Computed values

Ga4N2PAs [Pmm2, #25] by HSE06+D3(BJ) (remark: doubtful: it includes the strain energy of another functional's geometry) => formation energy 0.2 eV/atom
RbFeF6 [R-3m] by MS-B86bl => formation energy -2.0 eV/atom
Hf2TiNiSi4 [Pmm2, #25] by LDA (remark: doubtful: it includes the strain energy of another functional's geometry) => formation energy -0.5 eV/atom
SrGaTaSe5 [C2/c, #15] by PBEsol => formation energy -0.9 eV/atom